First-principles data

[r2SCAN meta-GGA] Sr₆Sc₂Al₄O₁₅ (C2): enthalpy of formation = -3.36 eV atom⁻¹
[r2SCAN+rVV10] C14H6AgN7O3 (Cm): single-crystal elastic constant C44 = 6.8 GPa, single-crystal elastic constant C55 = 4.0 GPa, single-crystal elastic constant C66 = 2.2 GPa, single-crystal elastic constant C15 = 1.2 GPa, single-crystal elastic constant C25 = 1.1 GPa, single-crystal elastic constant C35 = 4.6 GPa
[r2SCAN meta-GGA] GdV₆Sn₆ (P6/mmm): site-projected magnetic moment of Gd = 7.17 Bohr magnetons
[r2SCAN+rVV10] C6H9AsO6 (R3c): average Bader volume per C atom = 8.3 Å3, average Bader volume per H atom = 6.0 Å3, average Bader volume per As atom = 17.7 Å3, average Bader volume per O atom = 16.3 Å3